- Al1 Ge1 V1 (#43): r2SCAN elastic constant (C44) 60.7 GPa, elastic constant (C55) 85.7 GPa, elastic constant (C66) 91.2 GPa
- CsCoRhS3 (P21/m): HSE06 calculated band gap 2.0 eV
- CaSb2F12 (C2): r²SCAN+rVV10 mean Bader charge (Ca) 1.73 e, mean Bader charge (Sb) 3.40 e, mean Bader charge (F) -0.71 e
- BaHfF6 (barium hexafluorohafnate) (#166): r²SCAN+SOC r2SCAN gap with the coupling 7.82 eV
- Ca3 Ge2 Pd2 (#57): r2SCAN volume 22 Å³/atom
- Dy1 Rh3 Si2 (#191): r2SCAN colour CIELAB (L*) 84, colour CIELAB (a*) -8, colour CIELAB (b*) 20, colour CIELAB (C*) 21
- CoPtSi (F-43m): r2SCAN calculated band gap with spin-orbit coupling 0.00 eV
- K2Fe2SeS3 (P1): r²SCAN+rVV10 nearest neighbours (Fe–S) 2.22 Å, nearest neighbours (Fe–Se) 2.35 Å, nearest neighbours (K–S) 3.24 Å
- Cr3 Mn3 O16 W2 (#1): r²SCAN+U sizes of spin moments (with spin-orbit coupling, Cr) 2.39 μB, net spin moment (with spin-orbit coupling) 18.99 μB per formula unit
- BaAu2F8 (I-4): r2SCAN electrons per atom (filled shells, Ba 5p) 6.0, band centre from the valence band top (filled shells, Ba 5p) -9.30 eV, electrons per atom (filled shells, Au 5d) 8.6, band centre from the valence band top (filled shells, Au 5d) -2.50 eV, electrons per atom (filled shells, F 2p) 5.6, band centre from the valence band top (filled shells, F 2p) -2.55 eV
- RbFe2SnBr8 (P1): r²SCAN+U+rVV10 volume 34 Å³/atom
- Ag1 Mn1 Y2 (#123): r2SCAN interband ε2 (0.5 eV) 56, interband ε2 (0.75 eV) 38, interband ε2 (1 eV) 24, interband ε2 (1.25 eV) 18, interband ε2 (1.5 eV) 19, interband ε2 (2 eV) 7.3
- Co2 Ti1 Zn1 (#225): r2SCAN volume 12 Å³/atom
- Ca1 F6 Pd1 (#166): r2SCAN mean Bader charge (Ca) 1.77 e, mean Bader charge (Pd) 1.89 e, mean Bader charge (F) -0.61 e
- SeBr2Cl3F6 (C2/m): r²SCAN+rVV10 mean Bader charge (Se) 3.50 e, mean Bader charge (Br) 0.27 e, mean Bader charge (Cl) -0.16 e, mean Bader charge (F) -0.59 e
- Al1 Cu1 Pd3 (#63): r2SCAN mean Bader basin volume (Pd) 17.4 Å³, mean Bader basin volume (Cu) 10.9 Å³, mean Bader basin volume (Al) 6.0 Å³
- Au1 Ni1 Pt2 (#166): r2SCAN interband ε2 (0.5 eV) 47, interband ε2 (0.75 eV) 53, interband ε2 (1 eV) 43, interband ε2 (1.25 eV) 33, interband ε2 (1.5 eV) 28, interband ε2 (2 eV) 18
- ordered GaSb0.125As0.875 (#216): r2SCAN electron density of states mass 0.046 m_e, effective density of conduction states at 300 K 2.5e+17 per cm³, distance to the next conduction band 0.43 eV, hole mass 0.35 m_e, hole density of states mass 1.1 m_e, effective density of valence states at 300 K 3e+19 per cm³
- calcite-type scandium borate: HSE06 calculated least direct gap 6.30 eV, calculated band gap with spin-orbit coupling 6.30 eV
- B2 In1 Ir2 (#70): r2SCAN electrons per atom (filled shells, B 2p) 2.3, band centre from the Fermi level (filled shells, B 2p) -5.04 eV
- Co1 Ni2 Te3 (#11): r²SCAN+rVV10 volume 21 Å³/atom
- Ca3 La1 Se4 (#65): r²SCAN+rVV10 permittivity at 633 nm (ε1) 2.8, permittivity at 633 nm (ε2) 0.77
- Ag1 O6 Ru1 Sb1 (#15): r2SCAN electrons per atom (filled shells, Ag 4d) 9.4, band centre from the Fermi level (filled shells, Ag 4d) -2.80 eV, electrons per atom (filled shells, Ru 4d) 5.5, band centre from the Fermi level (filled shells, Ru 4d) -4.35 eV, electrons per atom (filled shells, Sb 5s) 0.7, band centre from the Fermi level (filled shells, Sb 5s) -8.43 eV
- As2 Te1 Y3 (#164): r²SCAN+rVV10 shear modulus 51.5 GPa, Young's modulus 127 GPa, Poisson ratio 0.23, density 5.81 g/cm³, hydrostatic bulk modulus 77.5 GPa, universal anisotropy index 0.71
- O8 Tl1 V4 (#8): r²SCAN+U electron density of states mass 4.5 m_e, effective density of conduction states at 300 K 2.4e+20 per cm³, distance to the next conduction band of its spin 0.01 eV, distance to the conduction bottom of the other spin 0.79 eV, hole mass 7.4 m_e, hole density of states mass 8.0 m_e
- ZnO (P42/mnm): r2SCAN formation energy -1.6 eV/atom [observed: ZnO (P63mc): formation enthalpy = -348.28 kJ/mol (298.15 K)]
- Ag1 Ba5 Si2 (#140): r2SCAN field gradient Vzz (Ag) -8.05 ×10²¹ V/m², field gradient's asymmetry (Ag) 0.00, field gradient Vzz (Si) 2.13 ×10²¹ V/m², field gradient's asymmetry (Si) 0.38
- Ca1 Mn3 O14 P4 (#14): r²SCAN+U energy above hull 10 meV/atom, density 3.51 g/cm³
- Ac1 Li1 O6 Pu1 (#149): r2SCAN electrons per atom (filled shells, Pu 5f) 4.7, band centre from the valence band top (filled shells, Pu 5f) -2.45 eV, electrons per atom (filled shells, O 2p) 4.5, band centre from the valence band top (filled shells, O 2p) -2.20 eV
- F8 Rb2 V3 (#12): r²SCAN+U electron mass (along b) 0.57 m_e, electron mass (at 6° from c) 0.59 m_e, electron mass (at 6° from the normal to the bc plane) 0.66 m_e
- Ge1 Lu1 Pt1 (#62): r2SCAN calculated band gap with spin-orbit coupling 0.00 eV
- Ac1 Cs2 Pu1 S4 (#10): HSE06 calculated least direct gap 2.32 eV